{"compound": "amorphous mixed oxide of indium, gallium and zinc in the atomic proportions 1:1:2", "system": "Zn atom (bonded to 5 O; to 4 O without the defect; 3.75 Å from the defect) at an O vacancy holding two H (charge 0; as two H on metals; the missing O was bonded to 1 Ga and 2 Zn; nearest metals Ga at 1.9 Å, Zn at 1.9 Å, Zn at 2.1 Å, Zn at 3.1 Å and Ga at 3.3 Å)", "method": "LAK on r2SCAN geometries", "remark": "such values missed their lab check; a learned potential made the glass", "⁶⁷Zn NMR quadrupolar coupling parameter C_Q [MHz]": 13.5}
{"compound": "the reaction SiI3OCH(CH3)2* → CH3CH(CH3)O* + SiI3* on Si-terminated C49-TiSi2(021) (axes a < c < b)", "method": "r2SCAN+rVV10//rev-vdW-DF2", "remark": "the same calculation in rev-vdW-DF2 missed its lab check; only an estimate, as no saddle converged; further bonds break past the saddle", "E_a from the adsorbed reactant [eV]": 0.26, "E_a,app (from the gas-phase reactant) [eV]": -0.44}
{"compound": "NiSi2", "space_group": "Fm-3m", "system": "V on Ni's site", "method": "PBEsol on r2SCAN geometries", "remark": "not checked against measurements", "heat of solution of vanadium (references: bulk V and bulk Ni) [eV]": 1.38}
{"compound": "the reaction MoF6(g) + 2 SiCl4(g) + 7 H2(g) → MoSi2(s) + 8 HCl(g) + 6 HF(g)", "method": "rev-vdW-DF2", "remark": "this method missed its lab check, putting depositions too far uphill", "ZPE-uncorrected reaction energy (electronic energies only) [eV]": 5.94, "Gibbs free energy change at 200 °C for gaseous reactants and products each at 1 bar [eV]": 3.20, "Gibbs free energy change at 300 °C for gaseous reactants and products each at 1 bar [eV]": 2.55, "Gibbs free energy change at 400 °C for gaseous reactants and products each at 1 bar [eV]": 1.91}
{"compound": "monoclinic zirconium(IV) oxide", "space_group": "No. 14", "system": "zirconium-site tungsten (WZr), charge +1, spin 1/2, about C1 symmetry, nucleus: Zr with 7 O at 2.05 to 2.27 Å, 3.44 Å from the atom with the most spin", "method": "HSE06", "remark": "hardly checked against measurements for such a metal; the isotropic part is numerically unsure by about 3 MHz; the isotropic part lacks core polarization", "⁹¹Zr hyperfine interaction tensor eigenvalue closest to zero [MHz]": -14.9, "intermediate-magnitude principal value of the ⁹¹Zr hyperfine tensor [MHz]": -15.9, "⁹¹Zr hyperfine interaction tensor eigenvalue of greatest magnitude [MHz]": -19.0}
{"compound": "reaction Ru(EtCp)2(g) + Al(C2H5)3(g) → RuAl(s) + 7/2 CH3CCH(g) + 19/4 C2H4(g)", "method": "ωB97M-V with measured sublimation enthalpies and rev-vdW-DF2's formation energy of the solid", "remark": "this method missed its lab check", "enthalpy change of the reaction at 298 K [eV]": 7.74}
{"compound": "gallium mononitride", "system": "cadmium-indium pair (CdGa–InGa), charge +1, spin 1, about C1 symmetry, nucleus: Cd with 4 N at 2.11 to 2.20 Å, part of the defect, 2.19 Å from the atom with the most spin", "method": "r2SCAN on HSE06 geometries", "N↑ − N↓ in the atom's Voronoi cell [electrons]": 0.063}
{"compound": "monoclinic gallium sesquioxide", "system": "titanium-vacancy pair (TiGa–VO), 6 O around the Ga site (mean 2.00 Å) and 4 Ga around the O site (mean 2.01 Å), M = 1 μ_B for charge +2, 0 μ_B for charge +1, charge +1 in its metastable form", "method": "HISS", "remark": "one charge is never the lowest (negative U); it has rearranged away from the named sites; the pair isn't bound at some charges; the carrier changes its orbital on the way; one vibration describes it poorly; such barriers missed their lab check, and real ones can be far lower", "classical barrier to electron trapping by the defect in charge state +2, from configuration-coordinate curves [eV]": 1.18}
{"compound": "aq. H2SO5 oxidation of Si(GeH3)(OH)2-GeH3 (Si-Ge bond, SiGe cluster model)", "system": "stepwise oxidation by 1 molar preassociated etchant with 3 added explicit waters", "method": "ωB97M-V/SMD//B3LYP-D4", "remark": "this method missed its lab check", "relative Gibbs energy of the pre-reactive complex (25 °C, separated reactants as zero) [kJ/mol]": 11.5, "relative Gibbs energy of TS1 (Si-O bond forming and H transfer, 25 °C, separated reactants taken as zero) [kJ/mol]": 54.8, "free energy ΔG of the reaction intermediate referenced to infinitely separated reactants (adduct, 25 °C) [kJ/mol]": 46.0, "ΔG_rel(TS2) vs. separated reactants, Ge-O making, Si-Ge and O-O breaking, 2 H transfers, 25 °C [kJ/mol]": 78.9, "Gibbs free energy of the product complex relative to the separated reactants at 25 °C [kJ/mol]": -472.1}
{"compound": "cubic yttrium sesquioxide", "system": "oxygen interstitial (O(i)), μ_tot(q = 0) = 0 μB, μ_tot(q = -1) = 1 μB, q = 0 in a metastable atomic configuration", "method": "HISS", "remark": "a lower electronic state was found; one charge is never the lowest (negative U); one vibration describes it poorly; the host also self-traps holes; such barriers missed their lab check, and real ones can be far lower", "E_b,p (classical, CC diagram, q = -1 before capture) [eV]": 0.13}
{"compound": "a-SiCN:H with 21 at.% H (modeled as Si46N32C26H28)", "system": "reaction Si-N + HCl → Si-Cl + H-N of one molecule with one Si-N bond, cleavage of one typical 1.73 Å bond between the attacked Si (bonded to 2 N, 2 C) and N (bonded to 3 Si, at 121° and 122° to the cleaved bond)", "method": "r2SCAN+rVV10", "remark": "this method missed its lab check on reaction energies; the glass is a bond-switching model; this glass's gap and easiest reactions may be those of defects; the attacked bond doesn't fully break", "Δ_rG at 25 °C and gas partial pressures of 1 bar each [eV]": 2.10, "Δ_rG at 400 °C and gas partial pressures of 1 bar each [eV]": 2.67, "Δ_rG at 900 °C and gas partial pressures of 1 bar each [eV]": 3.41}
{"compound": "gas-phase protolysis TaH2Cp2(OH) + H2O → TaHCp2(OH)2 + H2", "method": "ωB97M-V//ωB97X-D3(BJ)", "remark": "this method missed its lab check on activation energies; part of the path wasn't followed, so the barrier may be higher", "ΔH‡(298 K) relative to separated reactants on the singlet surface [kJ/mol]": 92.5}